Computed values

stepped Ru(10-15) slab with one Ti-for-Ru substitution in its topmost atomic plane / r2SCAN+rVV10 on rescaled rev-vdW-DF2 geometries (remark: the same calculation in rev-vdW-DF2 missed its lab check on pure metals) / substitution energy (Ti taken from solid Ti, Ru returned to solid Ru) -1.73 eV / segregation energy (from the like site 3.9 Å deep, negative if this site is favored) -0.43 eV
Al-terminated Al3Ti(110) slab with I substituted at one Al site 1.1 Å below the surface, iodine relaxes away from the ideal site / r2SCAN+rVV10 on rescaled rev-vdW-DF2 geometries (remark: the same calculation in rev-vdW-DF2 missed its lab check on pure metals) / substitution energy (I taken from gaseous HI minus ½ H2, Al returned to solid Al) 0.56 eV / segregation energy (from the like site 4.0 Å deep, negative if this site is favored) -1.93 eV
Cu in place of one Co atom 0.1 Å below the Co/Si-terminated CoSi(100) surface / rev-vdW-DF2 (remark: this method missed its lab check on pure metals; the clean slab may be magnetic) / substitution energy (Cu taken from solid Cu, Co returned to ferromagnetic solid Co) 0.31 eV
single Br_Al defect in the first atomic layer of Al3Sc(111) (Al/Sc termination), bromine relaxes away from the ideal site / BEEF-vdW on rescaled rev-vdW-DF2 geometries (remark: the same calculation in rev-vdW-DF2 missed its lab check on pure metals; metastable, as the impurity lies lower away from the site) / substitution energy (Br taken from gaseous HBr minus ½ H2, Al returned to solid Al) -0.60 eV / segregation energy (from the like site 4.9 Å deep, negative if this site is favored) -2.58 eV
single Ru-for-Ti substitution 4.2 Å under the Al-terminated (110) face of γ-phase TiAl, Miller indices refer to the four-atom cell / r2SCAN+rVV10 on rescaled rev-vdW-DF2 geometries (remark: the same calculation in rev-vdW-DF2 missed its lab check on pure metals; the slab may have a lower magnetic state) / substitution energy (Ru taken from solid Ru, Ti returned to solid Ti) 0.01 eV
single B_Al defect in the first atomic layer of NiAl(110) (Al/Ni termination) / BEEF-vdW on rescaled rev-vdW-DF2 geometries (remark: the same calculation in rev-vdW-DF2 missed its lab check on pure metals) / substitution energy (B taken from gaseous BH3 minus 3/2 H2, Al returned to solid Al) 1.27 eV / segregation energy (from the like site 4.2 Å deep, negative if this site is favored) -0.05 eV
one S dopant at a first-layer Cu lattice site of the Cu(111) slab / r2SCAN+rVV10 on rescaled rev-vdW-DF2 geometries (remark: the same calculation in rev-vdW-DF2 missed its lab check on pure metals) / substitution energy (S taken from gaseous H2S minus H2, Cu returned to solid Cu) -0.81 eV / segregation energy (from the like site 4.1 Å deep, negative if this site is favored) -1.53 eV
O in place of one Si atom 2.6 Å below the Si-terminated MnP-type RhSi(011) surface, axes b < a < c, O relaxes off the site / rev-vdW-DF2 (remark: this method missed its lab check on pure metals) / substitution energy (O taken from gaseous H2O minus H2, Si returned to solid Si) 4.15 eV / segregation energy (from the like site 4.2 Å deep, negative if this site is favored) 0.28 eV
W substituting for one Si atom in the top layer of the Ni/Si-terminated NiSi(010) surface, b < a < c setting / rev-vdW-DF2 (remark: this method missed its lab check on pure metals) / substitution energy (W taken from solid W, Si returned to solid Si) 2.89 eV / segregation energy (from the like site 5.0 Å deep, negative if this site is favored) -0.35 eV
substitutional In at the Nb site 3.3 Å below the Si-terminated NbSi2(10-12) surface / RPBE on rescaled rev-vdW-DF2 geometries (remark: the same calculation in rev-vdW-DF2 missed its lab check on pure metals) / substitution energy (In taken from gaseous InH3 minus 3/2 H2, Nb returned to solid Nb) 2.20 eV / segregation energy (from the like site 4.1 Å deep, negative if this site is favored) -0.34 eV
Al-terminated Al3Ta(110) slab with Mg substituted at one Al site 1.1 Å below the surface / rev-vdW-DF2 (remark: this method missed its lab check on pure metals) / substitution energy (Mg taken from solid Mg, Al returned to solid Al) 0.86 eV / segregation energy (from the like site 4.0 Å deep, negative if this site is favored) -0.06 eV
P_Co in FM Co(0001) (site depth 4.0 Å) / rev-vdW-DF2 (remark: this method missed its lab check on pure metals) / substitution energy (P taken from gaseous PH3 minus 3/2 H2, Co returned to ferromagnetic solid Co) -0.88 eV
P_Ir in Ir(111) (site depth 4.4 Å) / rev-vdW-DF2 (remark: this method missed its lab check on pure metals) / substitution energy (P taken from gaseous PH3 minus 3/2 H2, Ir returned to solid Ir) 1.04 eV
Mo_Pd in Pd(100) (site depth 1.9 Å) / r2SCAN+rVV10 on rescaled rev-vdW-DF2 geometries (remark: the same calculation in rev-vdW-DF2 missed its lab check on pure metals) / substitution energy (Mo taken from solid Mo, Pd returned to solid Pd) -1.40 eV / segregation energy (from the like site 3.9 Å deep, negative if this site is favored) -0.11 eV
S substituting for one Si atom in the outermost atomic layer of Si-terminated TaSi2(10-12), sulfur relaxes away from the ideal site / r2SCAN+rVV10 on rescaled rev-vdW-DF2 geometries (remark: the same calculation in rev-vdW-DF2 missed its lab check on pure metals) / substitution energy (S taken from gaseous H2S minus H2, Si returned to solid Si) -0.85 eV / segregation energy (from the like site 4.2 Å deep, negative if this site is favored) -1.62 eV
one Si dopant at a first-layer Al lattice site of the Al(111) slab / BEEF-vdW on rescaled rev-vdW-DF2 geometries (remark: the same calculation in rev-vdW-DF2 missed its lab check on pure metals) / substitution energy (Si taken from solid Si, Al returned to solid Al) 0.41 eV / segregation energy (from the like site 4.7 Å deep, negative if this site is favored) -0.09 eV
substitutional Ni at the Co site 4.1 Å below the Al/Co-terminated CoAl(110) surface / rev-vdW-DF2 (remark: this method missed its lab check on pure metals) / substitution energy (Ni taken from ferromagnetic solid Ni, Co returned to ferromagnetic solid Co) -0.04 eV
Ti in place of one Rh atom in the top plane of the Rh(100) surface / r2SCAN+rVV10 on rescaled rev-vdW-DF2 geometries (remark: the same calculation in rev-vdW-DF2 missed its lab check on pure metals) / substitution energy (Ti taken from solid Ti, Rh returned to solid Rh) -2.20 eV / segregation energy (from the like site 3.7 Å deep, negative if this site is favored) 0.15 eV
Br in place of one Ni atom in the top plane of the ferromagnetic Ni(111) surface, bromine relaxes away from the ideal site / r2SCAN+rVV10 on rescaled rev-vdW-DF2 geometries (remark: the same calculation in rev-vdW-DF2 missed its lab check on pure metals) / substitution energy (Br taken from gaseous HBr minus ½ H2, Ni returned to ferromagnetic solid Ni) -0.74 eV / segregation energy (from the like site 4.0 Å deep, negative if this site is favored) -3.86 eV
one C atom filling a single Cu vacancy 3.5 Å beneath the Al-terminated (001) facet of CuAl2 (θ), carbon relaxes away from the ideal site / BEEF-vdW on rescaled rev-vdW-DF2 geometries (remark: the same calculation in rev-vdW-DF2 missed its lab check on pure metals) / substitution energy (C taken from gaseous CH4 minus 2 H2, Cu returned to solid Cu) 3.54 eV
hexagonal MoSi2(10-11) surface (Si-terminated) containing one W-on-Mo point defect at a depth of 4.6 Å / r2SCAN+rVV10 on rescaled rev-vdW-DF2 geometries (remark: the same calculation in rev-vdW-DF2 missed its lab check on pure metals) / substitution energy (W taken from solid W, Mo returned to solid Mo) 0.52 eV
W_Ta substitutional defect in amorphous Ru37Ta37N26, site average / RPBE on r2SCAN geometries (remark: not checked against measurements; a learned potential made the glass; only 2 sites gave a value) / substitution energy (against bulk W and bulk Ta) 1.27 eV
single Sn_Co defect in the first atomic layer of CoSi2(110) (Co/Si termination), tin relaxes away from the ideal site / rev-vdW-DF2 (remark: this method missed its lab check on pure metals) / substitution energy (Sn taken from solid α-Sn, Co returned to ferromagnetic solid Co) 0.43 eV / segregation energy (from the like site 3.8 Å deep, negative if this site is favored) -3.40 eV
N_Ti defect at a depth of 1.0 Å in Si-terminated C49-TiSi2(021), axes a < c < b, N relaxes off the site / BEEF-vdW on rescaled rev-vdW-DF2 geometries (remark: the same calculation in rev-vdW-DF2 missed its lab check on pure metals; the real surface would probably be partly covered by its own adatoms; metastable, as a structure with a displaced host atom lies lower) / substitution energy (N taken from gaseous NH3 minus 3/2 H2, Ti returned to solid Ti) 2.47 eV / segregation energy (from the like site 4.5 Å deep, negative if this site is favored) -1.50 eV
Ag_Ta substitutional defect in amorphous TaN, site average / RPBE on r2SCAN geometries (remark: not checked against measurements; a learned potential made the glass) / substitution energy (against bulk Ag and bulk Ta) 2.89 eV
Cu_Ru substitutional defect in amorphous Ru46W28N26, site average / RPBE on r2SCAN geometries (remark: not checked against measurements; a learned potential made the glass; only 2 sites gave a value) / substitution energy (against bulk Cu and bulk Ru) 0.45 eV
one B dopant at a first-layer Pt lattice site of the Pt(111) slab, boron relaxes away from the ideal site / rev-vdW-DF2 (remark: this method missed its lab check on pure metals) / substitution energy (B taken from gaseous BH3 minus 3/2 H2, Pt returned to solid Pt) -1.02 eV / segregation energy (from the like site 4.6 Å deep, negative if this site is favored) -0.12 eV
F substituting for one Mo atom 0.7 Å beneath the stepped Mo(321) surface, fluorine relaxes away from the ideal site / RPBE on rescaled rev-vdW-DF2 geometries (remark: the same calculation in rev-vdW-DF2 missed its lab check on pure metals; metastable, as the impurity lies lower away from the site) / substitution energy (F taken from gaseous HF minus ½ H2, Mo returned to solid Mo) 0.32 eV / segregation energy (from the like site 4.0 Å deep, negative if this site is favored) -3.73 eV
Ti_Nb in Nb(110) (site depth 2.2 Å) / r2SCAN+rVV10 on rescaled rev-vdW-DF2 geometries (remark: the same calculation in rev-vdW-DF2 missed its lab check on pure metals) / substitution energy (Ti taken from solid Ti, Nb returned to solid Nb) 0.03 eV / segregation energy (from the like site 4.6 Å deep, negative if this site is favored) -0.04 eV
copper incorporated at one Si lattice site 4.4 Å beneath the Si-terminated (112) surface of WSi2 (tetragonal) / BEEF-vdW on rescaled rev-vdW-DF2 geometries (remark: the same calculation in rev-vdW-DF2 missed its lab check on pure metals) / substitution energy (Cu taken from solid Cu, Si returned to solid Si) 1.60 eV
Ag in place of one Ru atom 4.3 Å below the Al-terminated RuAl(100) surface / BEEF-vdW on rescaled rev-vdW-DF2 geometries (remark: the same calculation in rev-vdW-DF2 missed its lab check on pure metals) / substitution energy (Ag taken from solid Ag, Ru returned to solid Ru) 0.72 eV
Ti in place of one W atom 4.6 Å below the W(100) surface / r2SCAN+rVV10 on rescaled rev-vdW-DF2 geometries (remark: the same calculation in rev-vdW-DF2 missed its lab check on pure metals) / substitution energy (Ti taken from solid Ti, W returned to solid W) -0.45 eV